First-principles data

- Y3PtZn2 [P-3m1], (10-10) surface, 8.5 Å film: LDA (remark: doubtful: it includes the strain energy of another functional's geometry) γ_surf 1.35 J/m2
- H-type lanthanum pyrosilicate [#2], In at the La position (site 1 of 4), 1/8 substitution: r2SCAN calculated largest gap near E_F 4.168 eV, calculated energy gap between occupied and unoccupied states 4.168 eV
- TaRu, slab model of the (010) surface, around 10 Å in thickness: PBEsol unit-cell edge length a 3.012 Å, b-axis length 6.094 Å, average nearest-neighbor distance 2.639 Å, vertical height h between the lowest and highest atoms 9.494 Å
- V₂PdAgS₄ [#164]: HSE06 mean density of states in a window of roughly ±0.4 eV centred on E_F 0.237 states/eV per atom
- SrV₃O₈(110) surface [#12], 14.0 Å thick: LDA (remark: doubtful: it includes the strain energy of another functional's geometry) γ_surf 1.23 J/m2
- Co₅Cu₃Al₂ [#6]: LDA (remark: doubtful: it includes the strain energy of another functional's geometry) formation energy per atom 0.06 eV per atom
- HfTaSi2C4 [P3m1], (11-20) surface, 8.1 Å film: HSE06 calculated band-gap energy 0.00 eV
- Nb₃PdS₆(11-20) surface [#148], 8.7 Å thick: r2SCAN work function 5.35 eV
- Ru₇CuAl₆ [#123], Ge at the Al position (site 2 of 3), x_Ge = 8.33%: PBEsol mean density of states in a window of roughly ±0.4 eV centred on E_F 0.841 states/eV per atom
- CdZn7S7Se [P3m1]: DD-RSH-CAM calculated largest gap near E_F 2.305 eV, calculated energy gap between occupied and unoccupied states 2.305 eV
- Sr₂SiCN₄ [#12], Ga at the Si position, 1/4 substitution: r2SCAN total magnetization of the cell 0.999 μB, maximum local spin moment 0.344 μB
- HfZr₄C₄N(110) surface [#139], 9.3 Å thick: HSE06 calculated band-gap energy 0.00 eV
- PdZrMoSe₆ [#8], 2D sheet, 1-layer-thick film: MS1 (remark: doubtful) work function 5.52 eV
- MgVI₄ [#10], 2D sheet, 2 monolayers: MS1 maximum local spin moment 2.652 μB
- SrAuSi [#156], neutral vacancy on the Au sublattice, pure-element reservoirs, 54-atom supercell: r2SCAN formation enthalpy 2.39 eV
- B20 nickel monosilicide [#198], vanadium at the Ni position, 1/16 substitution: r2SCAN energy of substitution -0.74 eV
- CsSnS₃(110) surface [#2], 14.4 Å thick: PBEsol electron affinity 3.44 eV
- Ca₃MgO₄ [#47], neutral vacancy on the O sublattice (site 3 of 3), supercell of 32 atoms: HSE06 calculated largest gap near E_F 2.935 eV, calculated energy gap between occupied and unoccupied states 2.341 eV
- H₃OBr [#160], 2D sheet, 2 monolayers: r2SCAN+rVV10 cleavage energy 0.24 J/m2
- stannite copper zinc tin sulfide, Y at the Sn position, 1/4 substitution: PBEsol energy of substitution -2.83 eV
- Sc₃Ga, slab model of the (10-10) surface, ~11 Å thick, outermost Sc replaced by Fe: PBEsol+DMFT largest persistent d-electron local moment in the paramagnet 2.273 μB, maximum short-time (τ = 0) d-shell moment 2.575 μB
- Y2Ni2Te [P-6m2]: r2SCAN unit-cell edge length a 4.024 Å, lattice constant c 7.923 Å, density ρ 6.318 g cm⁻³, average nearest-neighbor distance 2.740 Å, separation of the closest pair of atoms 2.323 Å
- Mn3Ga [P21/m], In substituting for Ga, 1 in 8: PBEsol (remark: doubtful) mean density of states in a window of roughly ±0.4 eV centred on E_F 1.023 states/eV per atom, DOS spin polarization near E_F -0.40 %, total magnetization of the cell 9.838 μB, maximum local spin moment 2.376 μB
- TiNbW₂N₄ [#38], neutral vacancy on the W sublattice (site 1 of 2), pure-element reservoirs, 24-atom supercell: r2SCAN formation enthalpy 1.32 eV
- Zn₆S₂Se₃Te [#8], Sb at the Se position (site 2 of 3), 1/9 substitution: PBEsol energy of substitution 2.44 eV
- CaCl2 [P42/mnm], (101) surface, 10.4 Å film: PBEsol ionization energy 7.19 eV
- Sr₄SiGeF₁₆ [#12]: PBEsol+D3 electron effective mass 0.77 m₀
- double perovskite MgLa₂ZrO₆(010) surface, 11.5 Å thick: HISS+SOC ionization energy 6.99 eV
- InSe3 [P1], sheet, 1 layer: mTASK (remark: doubtful) ionization energy 5.36 eV
- CaPdO₃ [#182], neutral Ca self-interstitial, supercell of 30 atoms: PBEsol total magnetization of the cell 1.999 μB, maximum local spin moment 0.335 μB
- kagome potassium vanadium antimonide, As at the Sb position (3-fold site), 1/15 substitution: TM mean density of states in a window of roughly ±0.4 eV centred on E_F 0.592 states/eV per atom
- Cu₂CdGeSe₄ (copper cadmium germanium selenide) [#31], Te at the Se position (site 3 of 3), 1/16 substitution: PBE0 (remark: doubtful) calculated largest gap near E_F 1.592 eV; vs lab value: undoped Cu2CdGeSe4 (wurtz-stannite, Pmn21): band gap = 1.2 eV (300 K, direct)